Calculated properties

Compound & System & Method & Remark & Reaction threshold energy from thermochemistry at 0 K [eV] \\
\hline
dissociative electron attachment to gas-phase MoBr producing Mo⁻ and Br & - & ωB97M-V//ωB97X-D3(BJ) & not checked against measurements; includes a large, rough spin-orbit shift & 2.59 \\
gas-phase negative ion formation via e⁻ + C$_2$H$_5$Cl → CH$_2$ClCH$_2$ + H⁻ & parent molecule: chloroethane & r2SCAN-D4//ωB97X-D3(BJ) & not checked against measurements & 3.38 \\
gas-phase negative ion formation via e⁻ + SiF$_3$I → SiF$_2$I + F⁻ & - & r2SCAN-D4//ωB97X-D3(BJ) & not checked against measurements & 3.27 \\
the gas-phase dissociative electron attachment e⁻ + MeCN → CN⁻ + CH3 & parent molecule: acetonitrile & ωB97M-V//ωB97X-D3(BJ) & not checked against measurements & 1.35 \\
the gas-phase ion-pair formation e⁻ + TiMeCl2 → TiMeCl⁺ + Cl⁻ + e⁻ & - & CCSD(T)//ωB97X-D3(BJ) & not checked against measurements & 8.73 \\
the gas-phase dissociative electron attachment e⁻ + SiCpMe → SiMe⁻ + Cp & - & CCSD(T)//ωB97X-D3(BJ) & not checked against measurements & 2.18 \\
gas-phase dissociative ionization e⁻ + MgCpH → MgCp + H⁺ + 2 e⁻ & - & CCSD(T)//ωB97X-D3(BJ) & not checked against measurements & 16.62 \\
dissociative electron ionisation of an isolated SnF$_2$Br$_2$ molecule giving neutral SnFBr$_2$, F⁺ and 2 outgoing electrons & - & ωB97M-V//ωB97X-D3(BJ) & not checked against measurements & 21.98 \\